Simulation summary

Task: estimate the transition-state theory on optB88-vdW//r2SCAN+rVV10 result for the reaction [C5H7O2]* + Mo(PhEt)2 → [C5H7O2]Mo(PhEt)* + PhEt (Mo(PhEt)2 = bis(ethylbenzene)molybdenum) at a full inhibitor layer of acetylacetone (enol) (bound by Hacac + OH* → C5H7O2* + H2O; 3.6 per nm²), less one molecule per cell, on amorphous Al₂O₃ surface with an OH density of 7.2 nm⁻² (in-plane cell area 1.11 nm², pressure of the gas 10 Pa) (remark: not checked against measurements; a lower path may exist; from a constrained structure, not a true saddle; one patch of a glass that a learned potential made; the slab has a lower form; with estimated vibrations).
Answer: log10 of the reverse rate constant in s⁻¹ (250 °C) -3.9 and log10 of the reaction probability per collision (250 °C) -24.7

Q: What does RPBE//rev-vdW-DF2 give for the reaction Ru(tmm)(CO)3* → Ru(tmm)(CO)2* + CO* on Ru(0001) (tmm: trimethylenemethane) (remark: the saddle is mainly another motion than the bond's breaking)?
A: The activation barrier from the adsorbed reactant is 0.30 eV and the energy of the transition state relative to the gas-phase reactant is -0.78 eV.

Q: What does r2SCAN meta-GGA give for hexagonal C₈Cs (P6/mmm) (structure optimized with r2SCAN)?
A: The product ρλ of resistivity and mean free path (constant mean free path, along a) is 15.4 ×10⁻¹⁶ Ω m², the product ρλ of resistivity and mean free path (constant mean free path, along c) is 177 ×10⁻¹⁶ Ω m² and the product ρλ of resistivity and mean free path (constant mean free path, from the conductivity's mean over directions) is 22.1 ×10⁻¹⁶ Ω m².

Q: What does r2SCAN+rVV10 give for a substrate-free ZrO₂ film with a thickness of 8 cation layers, cut parallel to the (011) plane of the polar Pca21 crystal (polar direction c, strained +1.5% along both in-plane directions, no surface passivation, sides designated by the polarization of the bulk-truncated slab) (remark: not checked against measurements; the film left that phase as it relaxed, and what it became depends on the search)?
A: The mean cation Bader charge in cation layer 1 (counted from the polarization's positive face) is 2.62 e, the mean cation Bader charge in cation layer 2 (counted from the polarization's positive face) is 2.64 e, the mean cation Bader charge in cation layer 3 (counted from the polarization's positive face) is 2.66 e, the mean cation Bader charge in cation layer 4 (counted from the polarization's positive face) is 2.66 e, the mean cation Bader charge in cation layer 5 (counted from the polarization's positive face) is 2.66 e and the mean cation Bader charge in cation layer 6 (counted from the polarization's positive face) is 2.66 e.

Task: estimate the r2SCAN meta-GGA result for diffusion of the interstitial N along the Σ5 (310)[001] symmetric tilt grain boundary in CsCl-type IrAl (remark: not checked against measurements).
Answer: segregation energy from the same defect in bulk IrAl (negative if bound) -2.97 eV

Task: estimate the HSE06 hybrid DFT result for missing N atom near the interface of a Si₃N₄ film on Si(001) (d = 2.1 Å from interface 1 into a-Si₃N₄, local coordination 3 × Si) (remark: one site in one model).
Answer: net spin moment (charge state -1) 0.00 μB and shortest distance across the vacancy, Si-Si (charge state -1) 2.65 Å

Task: estimate the scalar-relativistic r2SCAN result for the Ba–Pb pair (neutral atoms, isolated) (lowest-energy spin-unrestricted solution found).
Answer: net number of unpaired spins (0.4 Å apart) 0.00, net number of unpaired spins (0.45 Å apart) 0.00, net number of unpaired spins (0.5 Å apart) 0.00, net number of unpaired spins (0.6 Å apart) 0.00, net number of unpaired spins (0.9 Å apart) 4 and net number of unpaired spins (1 Å apart) 0.00

Task: estimate the ωB97M-V//ωB97X-D3(BJ) result for electron-impact cracking of Nb(O)H₃ gas to NbH₃⁺ + O + 2e⁻ (remark: not checked against measurements; unsure, as CCSD(T) disagrees).
Answer: thermochemical threshold energy at 0 K 15.78 eV

Q: What does RPBE on r2SCAN geometries give for niobium replacing iridium at the intrinsic stacking fault on the (111) plane in cubic Ir (Fm3̄m) (remark: not checked against measurements)?
A: The segregation energy (on the site nearest the fault plane, negative if bound) is -0.300 eV.

Q: What does HSE06 hybrid DFT give for the chlorine interstitial in α-O₂Te (P4₁2₁2) (remark: a lower state may be missing; this method missed its lab check)?
A: The highest stable charge is 1 e and the lowest stable charge is -1 e.

Task: estimate the r2SCAN on r2SCAN+rVV10 geometries result for one H2O molecule in amorphous SiOₓ with x = 1.5 (modelled as Si44O66) (at one cell's bottleneck, in a ring of 7 Si and 6 O atoms, centred 1.92 Å from the nearest atom of the undisturbed glass, closest contact H to O 1.60 Å) (remark: not checked against measurements; the glass is a bond-switching model).
Answer: barrier to permeation (highest point of the easiest path through the glass, relative to the free gas) 0.41 eV and barrier to diffusion (highest point of the easiest path through the glass, relative to the lowest site) 0.87 eV

Q: What does r2SCAN meta-GGA give for substitutional lithium on the tantalum site in trigonal NTa₂ (P3̄1m) (Δμi ≤ 0 and vacancy E_f ≥ 0 as the only bounds on the rich limits, no limits from other compounds) (remark: not checked against measurements)?
A: The solution energy (Ta-rich, Li from bulk Li) is 0.91 eV and the solution energy (N-rich, Li from bulk Li) is -0.63 eV.

Q: What does r2SCAN+rVV10 give for NEt3 adsorbed on TiN(111), with a full layer of O in the places of the next N, and H on one O in three (non-dissociative adsorption, θ = 1.08 nm⁻²) (remark: an idealized termination; at best metastable, as a reacted form is lower in r2SCAN+rVV10)?
A: The deformation energy of the surface is 0.01 eV, the deformation energy of the adsorbate is 0.04 eV, the interaction energy of the deformed adsorbate and surface is -0.70 eV and the nonlocal dispersion term of the adsorption energy is -0.46 eV.

Q: What does B2GP-PLYP-D3(BJ)//ωB97X-D3(BJ) give for gaseous BCl2(NHtBu) (name: (tert-butylamino)dichloroborane)?
A: The vertical ionization energy is 9.83 eV.

Task: estimate the CCSD(T)//ωB97X-D3(BJ) result for Br atom elimination from ReBr₂ upon gas-phase electron capture to leave the ReBr⁻ anion (remark: not checked against measurements).
Answer: thermochemical threshold energy at 0 K 2.04 eV

Task: estimate the DD-RSH-CAM result for substitutional lead on the titanium site in rutile O₂Ti (remark: spin-orbit coupling matters here, and is left out).
Answer: transition level above valence band (0/-2) 3.11 eV and transition level below conduction band (0/-2) 0.97 eV

Q: What does r2SCAN-D4//ωB97X-D3(BJ) give for dissociative electron ionisation of an isolated Hf(NCO)₃ molecule into Hf(NCO)₂⁺, neutral NCO and 2 outgoing electrons (remark: not checked against measurements)?
A: The thermochemical threshold energy at 0 K is 12.35 eV.

Task: estimate the DFT (PBEsol) result for wurtzite AlN with Mg on 4.17% of the cation sites and O on 4.17% of the anion sites (stress-free, one quasi-random Al46Mg2N46O2 cell) (remark: the same calculation in r2SCAN+rVV10 missed its lab check).
Answer: electromechanical coupling kt² 8.3 %

Q: What does rev-vdW-DF2 give for the SiCl adsorbate on Rh(111)?
A: The net Bader charge on the adsorbate is 0.78 e, the work function change on adsorption (one adsorbate per 1.01 nm²) is 0.01 eV and the highest harmonic wavenumber of the adsorbate is 601 cm-1.

Q: What does r2SCAN+rVV10 give for pyrrole adsorbed on methylated amorphous SiO2 (a model of SiOCH), with 2.8 Si-CH3 and 1.4 OH per nm² (1.45 nm² cell) (remark: one patch of a glass that a learned potential made; the slab may have a lower form)?
A: The change in the cell's dipole moment on adsorption (positive if its positive end points outward) is -0.04 e Å, the zero-point correction to the adsorption energy is 0.04 eV and the harmonic entropy of adsorption (250 °C, 1 bar) is -151 J/(mol K).

Task: estimate the DFT (PBEsol) result for the band of the antisymmetric Si-H stretch of SiH2 bonded to Ge and Si (mixed with the Si-H stretch of SiH2 bonded to Si; one mode per cell) at the reacting site after the step Si2H6(g) → Si2H5* + H* (at the two atoms of one dimer (bare Si and bare Ge)) on adsorbate-free Si(001)-(2x1) (2.4 nm² supercell) (remark: not checked against measurements; the product may have lower forms; rough, from few k-points).
Answer: infrared intensity (per cell, summed over both in-plane directions) 17 km/mol

Q: What does HSE06-D3(BJ)//r2SCAN+rVV10 give for the reaction AlH2* + F* + SiH4(g) → AlH3* + SiH3F(g) at a top Al atom (originally bonded to 5 F) on α-AlF₃(112̄0) (surface unit cell of 1.39 nm²) (remark: not checked against measurements; a state may be metastable)?
A: The reaction energy of the ligand's uptake is 1.06 eV.

Q: What does ωB97M-V//ωB97X-D3(BJ) give for the gas-phase dissociation Ni(CO)(CNMe) → Ni(CO) + CNMe (CNMe: methyl isocyanide) (remark: not checked against measurements)?
A: The bond dissociation energy at 0 K is 1.90 eV.

Task: estimate the HSE06 on r2SCAN geometries result for an O atom (neighbours Ga at 1.96 Å (which has 5 O), Zn at 1.96 Å (4 O), In at 2.17 Å (5 O), In at 2.22 Å (5 O); 2.54 Å from the defect) at interstitial H (charge -1; as H on metal; nearest metals In at 1.9 Å, In at 2.0 Å, Zn at 2.2 Å, Ga at 3.2 Å and Zn at 3.3 Å) in amorphous InGaZnO4 of low density (5.53 g/cm³) (remark: such values missed their lab check; a learned potential made the glass; usually not the lowest form at this charge; the sign means little, as η is near 1).
Answer: quadrupole coupling C_Q of ¹⁷O 2.20 MHz and field-gradient asymmetry η 0.93